Calculated properties

Q: What does HSE06-D3(BJ)//r2SCAN+rVV10 give for the reaction GeH4 → GeH3* + H* on Ge(100)-2×1:H, with a single H on every dimer atom (lateral cell area: 1.28 nm²) (remark: not checked against measurements)?
A: The reaction energy (from the separated reactants to the adsorbed products) is -0.41 eV.

Task: estimate the r2SCAN + Landauer transport result for the (3 3 10) symmetric tilt boundary with tilt axis [1$\bar{1}$0] in C11b MoSi$_2$ (remark: this method missed its lab check on pure metals' clean boundaries; sensitive to the cell, as the crystal has few channels; may not be converged).
Answer: specific resistance 15.9 fΩ m², mean electron reflection probability 68.3 % and Landauer conductance per area 0.04297 ×10¹⁵ S/m²

Task: estimate the HSE06 (relaxed in HSE06) + transition-state theory with r2SCAN prefactors result for H_i in a-In-Ga-Zn-O (In:Ga:Zn = 1:2:1) (171-atom model no. 3) (remark: a learned potential made the glass; the activation energy is too high, to judge by measurements).
Answer: activation energy of the defect's diffusivity (charge +1, 100 to 400 °C) 1.27 eV and log10 of the diffusivity's Arrhenius prefactor in cm²/s (charge +1, 100 to 400 °C) -1.0

Task: estimate the LC-ωPBE-D3(BJ)/SMD//B3LYP-D4 with no outer waters result for the [ZnBr(H$_2$O)$_5$]⁺(aq) → [ZnBr(H$_2$O)$_4$]⁺(aq) step (octahedral → TBP, both in the singlet state) (reaction balanced with liquid water) (remark: not checked against measurements).
Answer: standard Gibbs energy change at 25 °C -7.7 kJ/mol

Task: estimate the ωB97M-V//ωB97X-D3(BJ) result for the gas-phase dissociative ionization e⁻ + LaCl3(NCMe) → LaCl3⁺ + MeCN + 2 e⁻ (NCMe: acetonitrile) (remark: not checked against measurements).
Answer: thermochemical threshold energy at 0 K 11.27 eV

Task: estimate the RPBE on rescaled rev-vdW-DF2 geometries result for atomic N on the Cu(111) surface (2.0 N atoms/nm², most stable site) (remark: the same calculation in rev-vdW-DF2 missed its lab check on pure metals).
Answer: adsorption energy (N taken from gaseous NH3 minus 3/2 H2, negative if exothermic) 2.51 eV

Task: estimate the r2SCAN on r2SCAN+rVV10 geometries result for an F atom (bonded to W, and to Al of the surface; F-W 2.09 Å, F-surface Al 1.80 Å) of intact adsorbed WF6 on clean (0001) face of Al$_2$O$_3$ in the alpha phase (0.73 nm⁻² coverage) (remark: partly dissociated, with a bond stretched by over 18%; at best metastable, as a reacted form is lower; a bond of the surface opens).
Answer: Bader charge of F (ground state) -0.77 e, Bader charge of F (with the core hole, counting its charge) -0.03 e and adsorbate's gain of Bader electrons with the core hole (which overstates the charge transfer) 0.18

Task: estimate the r2SCAN + T-matrix and Boltzmann transport result for a vacancy on In's site in bixbyite In2O3 [Ia-3] (C2-symmetric In site, charge -3, no free-carrier scattering, 1e20 defects/cm³) (remark: this method missed its lab check on dopants that give free carriers; the defect's scattering is probably a little low; the change in the bonds probably reaches beyond the atoms calculated; a lower structure may have been missed; this charge state may not be the stable one).
Answer: lattice thermal conductivity at 300 K (free paths limited by boundaries to 20 nm) 3.18 W/(m K), lattice thermal conductivity at 300 K (free paths limited by boundaries to 100 nm) 4.92 W/(m K) and lattice thermal conductivity at 300 K (free paths limited by boundaries to 1000 nm) 7.96 W/(m K)

Q: What does ωB97X-D3(BJ) give for the gas-phase abstraction TiBr4 + SiH3 → TiBr3 + SiH3Br?
A: The Ti-Br distance (reacting bond in the first reactant) is 2.30 Å, the Ti-Br Mayer bond order (reacting bond in the first reactant) is 1.24 and the Hirshfeld charge on the Ti in the first reactant is 0.30 e.

Q: What does rev-vdW-DF2 give for SiH$_3$OC(CH$_3$)(CHC(CH$_3$)(O)) on Mo(110) (remark: a lower, chelated state may have been missed; some starts fell apart, so it may be short-lived)?
A: The shortest bond from adsorbate C to surface Mo is 2.23 Å, the shortest bond from adsorbate O to surface Mo is 2.10 Å, the shortest bond from adsorbate Si to surface Mo is 2.57 Å, the shortest bond from adsorbate H to surface Mo is 1.80 Å, the longest C-C bond length within the adsorbate is 1.52 Å and the C-O bond length within the adsorbate is 1.42 Å.

Task: estimate the harmonic transition-state theory on optB88-vdW//rev-vdW-DF2 result for Ta(NH)Cl$_4$(ads) → TaNCl$_4$(ads) + H(ads) on ε-TaN(10$\bar{1}$1) (N termination) (remark: the same calculation in rev-vdW-DF2 missed its lab check on barriers; a bond is so stretched that an adsorbate may be little more than its pieces; the barrier may be far too high, as the path may not begin at the reactant's lowest pose).
Answer: log10 of the forward rate constant in s⁻¹ (200 °C) -8.1, log10 of the forward rate constant in s⁻¹ (300 °C) -4.5 and log10 of the forward rate constant in s⁻¹ (400 °C) -2.0

Task: estimate the r2SCAN-D4/SMD//B3LYP-D4 with 12 explicit outer waters result for the aqueous-phase ligand exchange equilibrium [Co(H$_2$O)$_6$]³⁺ + C$_3$H$_4$N$_2$ ⇄ [Co(C$_3$H$_4$N$_2$)(H$_2$O)$_5$]³⁺ + H$_2$O (ligand, in any protonation state: imidazole) (remark: the same calculation in ωB97M-V/SMD missed its lab check; the method's mean absolute error on like measurements is 1.9 log units; a ligand is largely a radical, so the oxidation state is only formal; a species may have a lower form).
Answer: log10 of the binding constant at 25 °C -9.6

Task: estimate the rev-vdW-DF2 result for SiCl$_2$ adsorbed on a bare TiN(100) slab (non-dissociative adsorption, θ = 0.86 nm⁻²) (remark: the same calculation in r2SCAN+rVV10 missed its lab check).
Answer: adsorption energy (negative if bound) -2.24 eV

Q: What does PBE0-D3(BJ) give for the gas-phase reaction ZrCl3(NHEt) → ZrCl3(NH2) + C2H4 (remark: not checked against measurements)?
A: The activation enthalpy at 298 K (one step) is 302.0 kJ/mol and the activation entropy at 298 K and 1 bar (one step) is 3 J/(mol K).

Q: What does LAK on r2SCAN geometries give for a Zn atom (bonded to 4 O at 1.87 to 2.28 Å) in amorphous In-Zn-O with In:Zn = 1:3 (quenched structure 4, no defects) (remark: such values missed their lab check; a learned potential made the glass)?
A: The quadrupole coupling C_Q of ⁶⁷Zn is 41.5 MHz.

Q: What does hybrid DFT (HSE06) give for a native nitrogen interstitial paired with a boron atom occupying a gallium lattice site ($\mathrm{N_{i}}$–$\mathrm{B_{Ga}}$) in wurtzite gallium mononitride [#186] (charge 0, spin 1/2, about Cs symmetry, nucleus: N with 1 N at 1.35 Å and 3 Ga at 1.94 to 2.01 Å, 1.35 Å from the atom with the most spin)?
A: The net p spin on the atom (in its PAW sphere) is 0.143 electrons.